a-SiO₂ with a surface OH coverage of 4.1 per nm², reaction O-H* + Ru(EtCp)2 → O-Ru(EtCp)* + EtCpH (Ru(EtCp)2 = bis(ethylcyclopentadienyl)ruthenium) at a full inhibitor layer of (dimethylamino)dimethyl(3,3,3-trifluoropropyl)silane (bound by SiMe2(C2H4CF3)(NMe2) + H* → SiC5H10F3* + C2H7N; 2.1 per nm²), less one molecule per cell,, 1.45 nm² supercell, gas pressure 10 Pa; transition-state theory on rev-vdW-DF2//r2SCAN+rVV10 (remark: not checked against measurements; from a constrained structure, not a true saddle; one patch of a glass that a learned potential made; the slab has a lower form; with estimated vibrations); log10 of the net turnover frequency in s⁻¹ at 150 °C, neglecting competing reactions: -21.9; log10 of the net turnover frequency in s⁻¹ at 250 °C, neglecting competing reactions: -18.4; log10 of the net turnover frequency in s⁻¹ at 350 °C, neglecting competing reactions: -15.9
bare W(110), reaction [C8H17S]* + HfCl4 → Cl* + [C8H17S]HfCl3 at a full inhibitor layer of 1-octanethiol (bound by OctSH → C8H17S* + ½ H2; 6.1 per nm²), 1.48 nm² cell, gas at 10 Pa; transition-state theory on rev-vdW-DF2//r2SCAN+rVV10 (remark: not checked against measurements; from a constrained structure, not a true saddle; the final products' energy is unknown; the top may be a constrained point on the way into the layer; with estimated vibrations); log10 of the net turnover frequency in s⁻¹ at 150 °C, neglecting competing reactions: -65.0; log10 of the net turnover frequency in s⁻¹ at 250 °C, neglecting competing reactions: -52.8; log10 of the net turnover frequency in s⁻¹ at 350 °C, neglecting competing reactions: -44.4
pristine TiN(100), reaction [C2H5S]* + Ru(tmm)(CO)3 → [C2H5S]Ru(tmm)(CO)2* + CO (Ru(tmm)(CO)3 = tricarbonyl(trimethylenemethane)ruthenium) at a full inhibitor layer of diethyl disulfide (bound by Et2S2 → 2 C2H5S*; 2.8 per nm²), 1.78 nm² supercell, gas pressure 10 Pa; transition-state theory on rev-vdW-DF2//r2SCAN+rVV10 (remark: not checked against measurements; a higher saddle may lie on the way; from a constrained structure, not a true saddle; its electronic state is in doubt; other bonds change too; with estimated vibrations); log10 of the net turnover frequency in s⁻¹ at 150 °C, neglecting competing reactions: -29.9; log10 of the net turnover frequency in s⁻¹ at 250 °C, neglecting competing reactions: -24.7; log10 of the net turnover frequency in s⁻¹ at 350 °C, neglecting competing reactions: -21.1
a-HfO₂ with a surface OH coverage of 6.7 per nm², reaction C3H7O* + H2O → iPrOH + OH* at a full inhibitor layer of isopropanol (bound by iPrOH + OH* → C3H7O* + H2O; 5.0 per nm²), 1.19 nm² supercell, gas pressure 10 Pa; transition-state theory on ωB97M-V//r2SCAN+rVV10 (remark: r2SCAN+rVV10 missed its lab check on layers' densities and losses; an unconfirmed saddle; one patch of a glass that a learned potential made; other bonds change too; the loss may only thin the layer; the product isn't quite the equation's; the top comes before the co-reactant splits; with estimated vibrations); log10 of the net turnover frequency in s⁻¹ at 150 °C, neglecting competing reactions: 1.9; log10 of the net turnover frequency in s⁻¹ at 250 °C, neglecting competing reactions: 2.1; log10 of the net turnover frequency in s⁻¹ at 350 °C, neglecting competing reactions: 2.3; log10 of the net turnover frequency in s⁻¹ at 450 °C, neglecting competing reactions: 2.5
bare Cu(111), reaction [C4H9S]* + Ru(tmm)(CO)3 → [C4H9S]Ru(tmm)(CO)2* + CO (Ru(tmm)(CO)3 = tricarbonyl(trimethylenemethane)ruthenium) at a full inhibitor layer of diethyl sulfide (bound by Et2S → C4H9S* + ½ H2; 2.7 per nm²), 1.48 nm² cell, gas at 10 Pa; transition-state theory on rev-vdW-DF2//r2SCAN+rVV10 (remark: not checked against measurements; an unconfirmed saddle; the separated products may be too high; with estimated vibrations); log10 of the net turnover frequency in s⁻¹ at 150 °C, neglecting competing reactions: -17.4; log10 of the net turnover frequency in s⁻¹ at 250 °C, neglecting competing reactions: -14.3; log10 of the net turnover frequency in s⁻¹ at 350 °C, neglecting competing reactions: -12.1
bare Mo(110), reaction MoO2Cl2 → MoOCl2* + O* at a full inhibitor layer of octylphosphonic acid (bound by OctPO3H2 → PC8H18O3* + ½ H2; 5.9 per nm²), 1.54 nm² cell, gas at 10 Pa; transition-state theory on r2SCAN+rVV10 (remark: not checked against measurements; a structure isn't fully relaxed; from a constrained structure, not a true saddle; the final products' energy is unknown; the inhibitors move aside, over an unknown barrier; with estimated vibrations); log10 of the net turnover frequency in s⁻¹ at 250 °C, neglecting competing reactions: -34.5; log10 of the net turnover frequency in s⁻¹ at 400 °C, neglecting competing reactions: -27.1; log10 of the net turnover frequency in s⁻¹ at 550 °C, neglecting competing reactions: -22.3
clean (0001) surface of ruthenium, reaction [C4H10Si]* + Ru(tmm)(CO)3 → [C4H10Si]Ru(tmm)(CO)2* + CO (Ru(tmm)(CO)3 = tricarbonyl(trimethylenemethane)ruthenium) at a full inhibitor layer of butylsilane (bound by SiH3(nBu) → SiC4H10* + H2; 6.3 per nm²), less one molecule per cell,, 1.57 nm² supercell, gas pressure 10 Pa; transition-state theory on optB88-vdW//r2SCAN+rVV10 (remark: not checked against measurements; a structure isn't fully relaxed; from a constrained structure, not a true saddle; the final products' energy is unknown; the reference layer relaxed to a lower form; with estimated vibrations); log10 of the net turnover frequency in s⁻¹ at 150 °C, neglecting competing reactions: -75.9; log10 of the net turnover frequency in s⁻¹ at 250 °C, neglecting competing reactions: -61.6; log10 of the net turnover frequency in s⁻¹ at 350 °C, neglecting competing reactions: -51.9